{"compound": "Ra₂NiPoO₆", "space_group": "R-3m, no. 166", "method": "r2SCAN+U", "sizes of spin moments (with spin-orbit coupling, Ni) [μB]": 1.64}
{"compound": "Cs2TeF7", "space_group": "C2/c", "method": "r²SCAN", "sizes of spin moments (with spin-orbit coupling, Te) [μB]": 0.15}
{"compound": "Pd4Pt4Au", "space_group": "I4/mmm", "method": "r²SCAN", "sizes of spin moments (with spin-orbit coupling, Pd) [μB]": 0.00, "sizes of spin moments (with spin-orbit coupling, Pt) [μB]": 0.00, "net spin moment (with spin-orbit coupling) [μB per formula unit]": 0.00}
{"compound": "Mn₂FeIr₉", "space_group": "P4/mmm, no. 123", "method": "r²SCAN", "sizes of spin moments (with spin-orbit coupling, Mn) [μB]": 3.43, "sizes of spin moments (with spin-orbit coupling, Fe) [μB]": 3.18}
{"compound": "Tl2Fe2USe4", "space_group": "C2/m", "method": "r²SCAN", "sizes of spin moments (with spin-orbit coupling, Fe) [μB]": 3.09, "sizes of spin moments (with spin-orbit coupling, U) [μB]": 2.17, "net spin moment (with spin-orbit coupling) [μB per formula unit]": 4.12}
{"compound": "NpPuO₆Br₂", "space_group": "C2/m, no. 12", "method": "r²SCAN", "sizes of spin moments (with spin-orbit coupling, Np) [μB]": 0.19, "sizes of spin moments (with spin-orbit coupling, Pu) [μB]": 1.44, "net spin moment (with spin-orbit coupling) [μB per formula unit]": 2.01}
{"compound": "K2TlMoF6", "space_group": "P21/c", "method": "r2SCAN+U", "sizes of spin moments (with spin-orbit coupling, Mo) [μB]": 1.75, "net spin moment (with spin-orbit coupling) [μB per formula unit]": 3.00}
{"compound": "MnZr4Te8", "space_group": "C2/m", "method": "r2SCAN+rVV10", "sizes of spin moments (with spin-orbit coupling, Mn) [μB]": 4.17}
{"compound": "KCu₂SnF₈", "space_group": "P-1, no. 2", "method": "r²SCAN", "sizes of spin moments (with spin-orbit coupling, Cu) [μB]": 0.42, "net spin moment (with spin-orbit coupling) [μB per formula unit]": 0.99}
{"compound": "HfMnSb", "space_group": "Pnma, no. 62", "method": "r²SCAN", "sizes of spin moments (with spin-orbit coupling, Mn) [μB]": 3.37}
{"compound": "CrTa2Se2S4", "space_group": "R3m", "method": "r2SCAN+rVV10", "sizes of spin moments (with spin-orbit coupling, Cr) [μB]": 2.17, "sizes of spin moments (with spin-orbit coupling, Ta) [μB]": 0.26}
{"compound": "FeCoNiPt", "space_group": "Pmmm, no. 47", "method": "r²SCAN", "sizes of spin moments (with spin-orbit coupling, Fe) [μB]": 3.21, "sizes of spin moments (with spin-orbit coupling, Co) [μB]": 2.00, "sizes of spin moments (with spin-orbit coupling, Ni) [μB]": 0.79, "sizes of spin moments (with spin-orbit coupling, Pt) [μB]": 0.36, "net spin moment (with spin-orbit coupling) [μB per formula unit]": 6.02}
{"compound": "TlCuUTe₃", "space_group": "Cmcm, no. 63", "method": "r2SCAN+rVV10", "sizes of spin moments (with spin-orbit coupling, U) [μB]": 2.04, "net spin moment (with spin-orbit coupling) [μB per formula unit]": 1.92}
{"compound": "PbFeP2O7", "space_group": "P21/c", "method": "r2SCAN+U", "sizes of spin moments (with spin-orbit coupling, Fe) [μB]": 3.42}
{"compound": "PdRe₂O₈", "space_group": "P-3, no. 147", "method": "r2SCAN+rVV10", "sizes of spin moments (with spin-orbit coupling, Pd) [μB]": 1.28, "net spin moment (with spin-orbit coupling) [μB per formula unit]": 1.99}
{"compound": "UCo₂Si₂", "space_group": "I4/mmm, no. 139", "method": "r²SCAN", "sizes of spin moments (with spin-orbit coupling, U) [μB]": 1.90, "sizes of spin moments (with spin-orbit coupling, Co) [μB]": 1.03, "net spin moment (with spin-orbit coupling) [μB per formula unit]": 0.24}